compound; case; theory; remark; result
Ga2O3 in the amorphous state; "interstitial H (charge 0; as a hydroxyl; nearest metals Ga at 2.2 Å, Ga at 2.6 Å, Ga at 2.7 Å, Ga at 2.7 Å and Ga at 2.7 Å)"; DFT (r2SCAN); "not checked against measurements; a learned potential made the glass; this form is never the stable one in HSE06"; "standard deviation of the whole ESR pattern from In, Ga and H hyperfine splittings 130.1 mT; standard deviation of the whole ESR pattern from In, Ga and H hyperfine splittings (without the nucleus that adds most) 4.6 mT; participation ratio of the spin (as a share of a cell of about 180 atoms) 0.020"
amorphous indium gallium zinc oxide with an atomic ratio of In:Ga:Zn = 3:2:1; "O vacancy (charge +1; the missing O was bonded to 1 In and 2 Ga; nearest metals Ga at 1.8 Å, Ga at 2.1 Å, In at 2.6 Å, Ga at 3.3 Å and Zn at 3.6 Å)"; LAK on r2SCAN geometries; "not checked against measurements; a learned potential made the glass; it may ionize in a larger cell; this form is never the stable one in HSE06"; "standard deviation of the whole ESR pattern from In, Ga and H hyperfine splittings 72.0 mT; standard deviation of the whole ESR pattern from In, Ga and H hyperfine splittings (without the nucleus that adds most) 23.9 mT; participation ratio of the spin (as a share of a cell of about 170 atoms) 0.046"
amorphous indium-gallium oxide (1:5 In:Ga); "O vacancy holding one H (charge 0; as H on metal; the missing O was bonded to 3 Ga; nearest metals Ga at 1.9 Å, Ga at 1.9 Å, Ga at 2.0 Å, Ga at 3.1 Å and Ga at 3.6 Å)"; DFT (r2SCAN); "not checked against measurements; a learned potential made the glass; this form is never the stable one in HSE06"; "standard deviation of the whole ESR pattern from In, Ga and H hyperfine splittings 154.7 mT; standard deviation of the whole ESR pattern from In, Ga and H hyperfine splittings (without the nucleus that adds most) 9.7 mT; participation ratio of the spin (as a share of a cell of about 180 atoms) 0.019"
amorphous indium gallium zinc oxide with an atomic ratio of In:Ga:Zn = 1:3:2; "O vacancy (charge +1; the missing O was bonded to 2 In, 1 Ga and 1 Zn; nearest metals In at 1.7 Å, Ga at 1.8 Å, Zn at 2.6 Å, In at 2.6 Å and Ga at 3.7 Å)"; DFT (r2SCAN); "not checked against measurements; a learned potential made the glass; this form is never the stable one in HSE06"; "standard deviation of the whole ESR pattern from In, Ga and H hyperfine splittings 305.4 mT; standard deviation of the whole ESR pattern from In, Ga and H hyperfine splittings (without the nucleus that adds most) 9.1 mT; participation ratio of the spin (as a share of a cell of about 170 atoms) 0.050"
amorphous indium gallium zinc oxide with an atomic ratio of In:Ga:Zn = 3:1:1; "O vacancy holding one H (charge 0; as H on metal; the missing O was bonded to 3 In; nearest metals In at 2.0 Å, In at 2.1 Å, In at 2.1 Å, Ga at 3.5 Å and In at 3.8 Å)"; DFT (r2SCAN); "not checked against measurements; a learned potential made the glass; it may ionize in a larger cell; this form is never the stable one in HSE06"; "standard deviation of the whole ESR pattern from In, Ga and H hyperfine splittings 464.3 mT; standard deviation of the whole ESR pattern from In, Ga and H hyperfine splittings (without the nucleus that adds most) 34.5 mT; participation ratio of the spin (as a share of a cell of about 170 atoms) 0.039"
amorphous InGaZnO4 of low density (5.24 g/cm³); "O vacancy (charge +1; the missing O was bonded to 1 In, 1 Ga and 2 Zn; nearest metals In at 1.9 Å, Zn at 2.3 Å, Zn at 2.4 Å, Ga at 2.7 Å and Zn at 3.6 Å)"; DFT (r2SCAN); "not checked against measurements; a learned potential made the glass; this form is never the stable one in HSE06"; "standard deviation of the whole ESR pattern from In, Ga and H hyperfine splittings 569.4 mT; standard deviation of the whole ESR pattern from In, Ga and H hyperfine splittings (without the nucleus that adds most) 21.1 mT; participation ratio of the spin (as a share of a cell of about 170 atoms) 0.032"
amorphous indium-gallium oxide (1:1 In:Ga); "O vacancy holding one H (charge 0; as H on metal; the missing O was bonded to 3 In and 1 Ga; nearest metals In at 1.6 Å, Ga at 2.2 Å, In at 2.3 Å, In at 3.3 Å and Ga at 3.6 Å)"; DFT (r2SCAN); "not checked against measurements; a learned potential made the glass; this form is never the stable one in HSE06"; "standard deviation of the whole ESR pattern from In, Ga and H hyperfine splittings 349.5 mT; standard deviation of the whole ESR pattern from In, Ga and H hyperfine splittings (without the nucleus that adds most) 76.1 mT; participation ratio of the spin (as a share of a cell of about 180 atoms) 0.040"
amorphous indium gallium zinc oxide with an atomic ratio of In:Ga:Zn = 5:1:3; "O vacancy (charge +1; the missing O was bonded to 2 In and 2 Zn; nearest metals Zn at 1.7 Å, In at 2.1 Å, In at 2.2 Å, Zn at 2.9 Å and Zn at 3.4 Å)"; HSE06 on r2SCAN geometries; "not checked against measurements; a learned potential made the glass; the structure isn't a minimum in HSE06; it may ionize in a larger cell; this form is never the stable one in HSE06"; "standard deviation of the whole ESR pattern from In, Ga and H hyperfine splittings 167.3 mT; standard deviation of the whole ESR pattern from In, Ga and H hyperfine splittings (without the nucleus that adds most) 30.8 mT; participation ratio of the spin (as a share of a cell of about 170 atoms) 0.075"
amorphous indium gallium zinc oxide with an atomic ratio of In:Ga:Zn = 1:1:2; "O vacancy (charge +1; the missing O was bonded to 2 In and 2 Zn; nearest metals Zn at 1.8 Å, In at 2.2 Å, In at 2.5 Å, Zn at 2.6 Å and Ga at 3.3 Å)"; DFT (r2SCAN); "not checked against measurements; a learned potential made the glass; this form is never the stable one in HSE06"; "standard deviation of the whole ESR pattern from In, Ga and H hyperfine splittings 136.5 mT; standard deviation of the whole ESR pattern from In, Ga and H hyperfine splittings (without the nucleus that adds most) 43.1 mT; participation ratio of the spin (as a share of a cell of about 160 atoms) 0.081"
amorphous In-Ga-Zn oxide (In:Ga:Zn = 1:4:1); "O vacancy (charge +1; the missing O was bonded to 1 In, 2 Ga and 1 Zn; nearest metals Ga at 1.7 Å, Zn at 2.0 Å, Ga at 2.3 Å, In at 2.4 Å and Ga at 3.5 Å)"; DFT (r2SCAN); "not checked against measurements; a learned potential made the glass; this form is never the stable one in HSE06"; "standard deviation of the whole ESR pattern from In, Ga and H hyperfine splittings 69.5 mT; standard deviation of the whole ESR pattern from In, Ga and H hyperfine splittings (without the nucleus that adds most) 5.3 mT; participation ratio of the spin (as a share of a cell of about 170 atoms) 0.039"
amorphous indium gallium zinc oxide with an atomic ratio of In:Ga:Zn = 2:3:1; "O vacancy holding one H (charge 0; with one electron trapped on metals)"; DFT (r2SCAN); "not checked against measurements; a learned potential made the glass; such forms are almost never the stable ones; some sites may ionize in a larger cell"; "standard deviation of the whole ESR pattern from In, Ga and H hyperfine splittings (mean over 8 sites) 239.6 mT; standard deviation of the whole ESR pattern from In, Ga and H hyperfine splittings (lowest of 8 sites) 66.3 mT; standard deviation of the whole ESR pattern from In, Ga and H hyperfine splittings (highest of 8 sites) 589.2 mT; scatter (1σ) of the standard deviation of the whole ESR pattern from In, Ga and H hyperfine splittings (over 8 sites) 180.7 mT"
amorphous indium gallium zinc oxide with an atomic ratio of In:Ga:Zn = 1:1:4; "O vacancy (charge +1; the missing O was bonded to 4 Zn; nearest metals Zn at 1.8 Å, Zn at 1.9 Å, Zn at 2.0 Å, Zn at 3.0 Å and Zn at 3.3 Å)"; DFT (r2SCAN); "not checked against measurements; a learned potential made the glass; it may ionize in a larger cell; this form is never the stable one in HSE06"; "standard deviation of the whole ESR pattern from In, Ga and H hyperfine splittings 32.9 mT; standard deviation of the whole ESR pattern from In, Ga and H hyperfine splittings (without the nucleus that adds most) 27.7 mT; participation ratio of the spin (as a share of a cell of about 160 atoms) 0.095"
amorphous indium gallium zinc oxide with an atomic ratio of In:Ga:Zn = 2:1:1; "O vacancy (charge +1; the missing O was bonded to 2 In and 2 Zn; nearest metals Zn at 1.9 Å, Zn at 2.0 Å, In at 2.4 Å, In at 2.5 Å and Ga at 3.3 Å)"; LAK on r2SCAN geometries; "not checked against measurements; a learned potential made the glass; it may ionize in a larger cell; this form is never the stable one in HSE06"; "standard deviation of the whole ESR pattern from In, Ga and H hyperfine splittings 49.4 mT; standard deviation of the whole ESR pattern from In, Ga and H hyperfine splittings (without the nucleus that adds most) 29.5 mT; participation ratio of the spin (as a share of a cell of about 170 atoms) 0.086"
amorphous indium-zinc oxide (1:3 In:Zn); "O vacancy (charge +1; the missing O was bonded to 2 In and 2 Zn; nearest metals In at 1.8 Å, In at 2.3 Å, Zn at 2.5 Å, Zn at 2.9 Å and Zn at 2.9 Å)"; DFT (r2SCAN); "not checked against measurements; a learned potential made the glass; it may ionize in a larger cell; this form is never the stable one in HSE06"; "standard deviation of the whole ESR pattern from In, Ga and H hyperfine splittings 262.6 mT; standard deviation of the whole ESR pattern from In, Ga and H hyperfine splittings (without the nucleus that adds most) 50.5 mT; participation ratio of the spin (as a share of a cell of about 150 atoms) 0.059"
amorphous gallium-zinc oxide (5:1 Ga:Zn); "O vacancy (charge +1; the missing O was bonded to 3 Ga; nearest metals Ga at 1.6 Å, Ga at 1.7 Å, Ga at 2.6 Å, Ga at 3.3 Å and Ga at 3.4 Å)"; HSE06 on r2SCAN geometries; "not checked against measurements; a learned potential made the glass; the structure isn't a minimum in HSE06; this form is never the stable one in HSE06"; "standard deviation of the whole ESR pattern from In, Ga and H hyperfine splittings 49.2 mT; standard deviation of the whole ESR pattern from In, Ga and H hyperfine splittings (without the nucleus that adds most) 30.2 mT; participation ratio of the spin (as a share of a cell of about 170 atoms) 0.042"
amorphous indium gallium zinc oxide with an atomic ratio of In:Ga:Zn = 1:2:1; "O vacancy (charge +1; the missing O was bonded to 1 In and 2 Zn; nearest metals Zn at 1.8 Å, In at 1.8 Å, Zn at 1.9 Å, Ga at 3.5 Å and Ga at 3.7 Å)"; DFT (r2SCAN); "not checked against measurements; a learned potential made the glass; this form is never the stable one in HSE06"; "standard deviation of the whole ESR pattern from In, Ga and H hyperfine splittings 430.8 mT; standard deviation of the whole ESR pattern from In, Ga and H hyperfine splittings (without the nucleus that adds most) 18.3 mT; participation ratio of the spin (as a share of a cell of about 170 atoms) 0.039"
amorphous indium gallium zinc oxide with an atomic ratio of In:Ga:Zn = 1:3:6; "interstitial H (charge 0; with a neutral H atom or a hole on O)"; DFT (r2SCAN); "not checked against measurements; a learned potential made the glass; such forms are almost never the stable ones; some sites aren't minima in HSE06; most sites ionize in HSE06"; "standard deviation of the whole ESR pattern from In, Ga and H hyperfine splittings (mean over 11 sites) 14.8 mT; standard deviation of the whole ESR pattern from In, Ga and H hyperfine splittings (lowest of 11 sites) 6.3 mT; standard deviation of the whole ESR pattern from In, Ga and H hyperfine splittings (highest of 11 sites) 23.4 mT; scatter (1σ) of the standard deviation of the whole ESR pattern from In, Ga and H hyperfine splittings (over 11 sites) 5.4 mT"
amorphous indium-zinc oxide (2:1 In:Zn); "O vacancy holding two H (charge +1; as two H on metals; the missing O was bonded to 3 In and 1 Zn; nearest metals In at 2.2 Å, In at 2.2 Å, In at 2.5 Å, Zn at 2.6 Å and In at 3.3 Å)"; DFT (r2SCAN); "not checked against measurements; a learned potential made the glass; the structure isn't a minimum in HSE06; this form is never the stable one in HSE06"; "standard deviation of the whole ESR pattern from In, Ga and H hyperfine splittings 21.5 mT; standard deviation of the whole ESR pattern from In, Ga and H hyperfine splittings (without the nucleus that adds most) 16.2 mT; participation ratio of the spin (as a share of a cell of about 170 atoms) 0.045"
amorphous indium-gallium oxide (1:2 In:Ga); "O vacancy (charge +1; the missing O was bonded to 1 In and 3 Ga; nearest metals In at 2.0 Å, Ga at 2.1 Å, Ga at 2.2 Å, Ga at 2.4 Å and Ga at 3.1 Å)"; HSE06 on r2SCAN geometries; "not checked against measurements; a learned potential made the glass; this form is never the stable one in HSE06"; "standard deviation of the whole ESR pattern from In, Ga and H hyperfine splittings 522.9 mT; standard deviation of the whole ESR pattern from In, Ga and H hyperfine splittings (without the nucleus that adds most) 15.9 mT; participation ratio of the spin (as a share of a cell of about 180 atoms) 0.030"
amorphous indium-zinc oxide (1:1 In:Zn); "O vacancy (charge +1; the missing O was bonded to 1 In and 3 Zn; nearest metals In at 1.8 Å, Zn at 1.9 Å, Zn at 2.2 Å, Zn at 2.6 Å and Zn at 3.3 Å)"; HSE06 on r2SCAN geometries; "not checked against measurements; a learned potential made the glass; it may ionize in a larger cell; this form is never the stable one in HSE06"; "standard deviation of the whole ESR pattern from In, Ga and H hyperfine splittings 405.9 mT; standard deviation of the whole ESR pattern from In, Ga and H hyperfine splittings (without the nucleus that adds most) 16.3 mT; participation ratio of the spin (as a share of a cell of about 160 atoms) 0.043"
amorphous Ga-Zn oxide (Ga:Zn = 1:2); "interstitial H (charge 0; as H on metal; nearest metals Zn at 1.7 Å, Zn at 1.8 Å, Zn at 1.9 Å, Zn at 2.8 Å and Zn at 3.5 Å)"; LAK on r2SCAN geometries; "not checked against measurements; a learned potential made the glass; the structure isn't a minimum in HSE06; this form is never the stable one in HSE06"; "standard deviation of the whole ESR pattern from In, Ga and H hyperfine splittings 10.3 mT; standard deviation of the whole ESR pattern from In, Ga and H hyperfine splittings (without the nucleus that adds most) 0.5 mT; participation ratio of the spin (as a share of a cell of about 160 atoms) 0.049"
amorphous gallium-zinc oxide (2:1 Ga:Zn); "O vacancy (charge +1; the missing O was bonded to 2 Ga and 2 Zn; nearest metals Ga at 2.2 Å, Ga at 2.3 Å, Zn at 2.4 Å, Zn at 2.6 Å and Ga at 3.5 Å)"; LAK on r2SCAN geometries; "not checked against measurements; a learned potential made the glass; this form is never the stable one in HSE06"; "standard deviation of the whole ESR pattern from In, Ga and H hyperfine splittings 90.0 mT; standard deviation of the whole ESR pattern from In, Ga and H hyperfine splittings (without the nucleus that adds most) 2.5 mT; participation ratio of the spin (as a share of a cell of about 170 atoms) 0.034"
amorphous Ga-Zn oxide (Ga:Zn = 1:5); "interstitial H (charge 0; as H on metal; nearest metals Zn at 1.7 Å, Zn at 1.8 Å, Zn at 2.4 Å, Zn at 2.7 Å and Zn at 3.4 Å)"; LAK on r2SCAN geometries; "not checked against measurements; a learned potential made the glass; the structure isn't a minimum in HSE06; this form is never the stable one in HSE06"; "standard deviation of the whole ESR pattern from In, Ga and H hyperfine splittings 10.7 mT; standard deviation of the whole ESR pattern from In, Ga and H hyperfine splittings (without the nucleus that adds most) 0.2 mT; participation ratio of the spin (as a share of a cell of about 150 atoms) 0.056"
amorphous Ga-Zn oxide (Ga:Zn = 1:1); "interstitial H (charge 0; as H on metal; nearest metals Zn at 1.8 Å, Zn at 1.9 Å, Ga at 2.5 Å, Ga at 3.2 Å and Zn at 3.5 Å)"; LAK on r2SCAN geometries; "not checked against measurements; a learned potential made the glass; the structure isn't a minimum in HSE06; this form is never the stable one in HSE06"; "standard deviation of the whole ESR pattern from In, Ga and H hyperfine splittings 14.4 mT; standard deviation of the whole ESR pattern from In, Ga and H hyperfine splittings (without the nucleus that adds most) 2.2 mT; participation ratio of the spin (as a share of a cell of about 160 atoms) 0.042"